DFT results

When BaSrTl4O4 [P2/m, no. 10] is calculated with r2SCAN+D3(BJ), the avg. distance from Sr to its 6 NNs is 2.552 Å and the avg. distance from Ba to its 6 NNs is 2.649 Å. We ran r²SCAN on the ScTiIr (10-10) surface [P-62m, no. 189] (15.0 Å film) and found that its work function is 3.34 eV. We ran r²SCAN on the (100) surface of CdHgS2 [P-4m2] (10.4 Å film) and found that its ionisation energy is 5.95 eV. We ran PBEsol on Zr2Pt2AlBi [I-42d, no. 122] and found that its Voigt–Reuss–Hill shear modulus is 60.27 GPa, its Young's modulus E in the Hill approximation is 157.6 GPa, its elastic stiffness constant C11 is 207.0 GPa, its elastic stiffness constant C12 is 103.3 GPa and its elastic stiffness constant C13 is 100.8 GPa. When a slab model of the (001) surface of AuBiO2 (about 12 Å thick (on the ordered crystal's own axes), with As for the outermost Bi) is calculated with r²SCAN, the ionisation energy is 5.67 eV. When the FeCoPtNi (11-20) surface [R3m, no. 160] (5.2 Å film) is calculated with r²SCAN, the electronic DOS in a window of about ±0.2 eV centered on the Fermi energy is 0.852 states/eV per atom, the DOS spin polarization near EF is -51.17 % and the maximum site-projected spin moment is 3.284 μB. We ran PBEsol on Bi at the Ti position (Bi_Ti) (10-fold site) in Ti3Cu4 [I4/mmm, no. 139] (1 in 15) and found that its substitutional energy is 1.48 eV. We ran PBEsol on the neutral Ni vacancy (V_Ni) (next to 12 Ni) in Ni7Sn [Fm-3m, no. 225] (32-atom cell) and found that its electronic DOS in a window of about ±0.4 eV centered on the Fermi energy is 1.315 states/eV per atom, its DOS spin polarization near EF is -42.56 %, its net spin magnetic moment per cell is 10.93 μB and its maximum site-projected spin moment is 0.693 μB. When the silver aluminum selenide (11-20) surface [R-3m, no. 166] (5.6 Å film) is calculated with MACE-MPA-0 (machine-learned potential), the E_surf is 0.36 J/m². When Sc4Rh8Zn2CdGa [I4/mmm] is calculated with r²SCAN, the average volume per atom is 15.2 Å³/atom. We ran PET-OMAD-S (machine-learned potential) on Ge substituting for Bi (next to 6 Hf) in Hf3TiBi2P2 [P3m1] (1 in 8) and found that its substitutional energy is -0.43 eV. We ran PET-OMat-S (machine-learned potential) on Sc8Rh4Co2NiPd [P2/m] and found that its Voigt–Reuss–Hill shear modulus is 43.75 GPa, its Young's modulus E in the Hill approximation is 117.0 GPa, its ω_max(Γ) of the simulation cell is 298.5 cm-1, its E_mix (ref. Sc4Rh2CoPd and Sc4Rh2CoNi, both R-3m) is 0.120 meV atom⁻¹, its Hill-averaged Poisson ratio is 0.337 and its longitudinal sound velocity vl (polycrystalline) is 5.194 km s⁻¹. We ran HSE06 on Ca substituting for Sc (site 1 of 2) in YSc3Sb4 [Cmmm] (1 in 12) and found that its electronic DOS in a window of about ±0.4 eV centered on the Fermi energy is 0.123 states/eV per atom. We ran HISS on Ca at the La position (Ca_La) in La2ZrO5 [Cmcm, no. 63] (1 in 8) and found that its calculated energy separation between the highest filled and lowest empty states is 3.151 eV, its net spin magnetic moment per cell is 1 μB and its maximum site-projected spin moment is 0.799 μB. We ran HSE06 on the Au6CuIn2 (001) surface [P4_2/mnm, no. 136] (8.0 Å film) (remark: doubtful: it includes the strain energy of another functional's geometry) and found that its E_surf is 1.01 J/m². When Br at the Se position (Br_Se) in Ni5InSe [P4/mmm, no. 123] (1 in 4) is calculated with r²SCAN, the electronic DOS in a window of about ±0.4 eV centered on the Fermi energy is 0.657 states/eV per atom. We ran optB88-vdW on V substituting for Ti (site 1 of 2) in TiAl3 [I4/mmm] (12.5% V) and found that its electronic DOS in a window of about ±0.4 eV centered on the Fermi energy is 0.402 states/eV per atom. We ran PBEsol on the (100) surface of USbSe [P4/nmm] (8.2 Å film) and found that its work function is 4.02 eV. When the KAuSe (100) surface [Cmcm, no. 63] (9.7 Å film) is calculated with TPSS, the electron affinity (EA) is 2.41 eV. We ran r2SCAN+rVV10 on WHfTe4 [Cm, no. 8] and found that its E_f is -0.36 eV per atom. When the Y4Au3Zn (110) surface [P4/mmm, no. 123] (12.6 Å film) is calculated with LDA (remark: doubtful: it includes the strain energy of another functional's geometry), the E_surf is 1.20 J/m². We ran PET-OMat-S (machine-learned potential) on the Zr3Pt3ZnAl2 (010) surface [Amm2, no. 38] (12.2 Å film) and found that its E_surf is 1.86 J/m². We ran HSE06 on Cd substituting for Zn (site 1 of 2) in ZnTe [Pmmn] (1 in 12) (remark: doubtful: it includes the strain energy of another functional's geometry) and found that its substitutional energy is 0.15 eV. We ran PET-MAD-S 1.6 (machine-learned potential) on the Ca2Y2Au3 (10-11) surface [R-3m, no. 166] (8.5 Å film) and found that its E_surf is 0.86 J/m².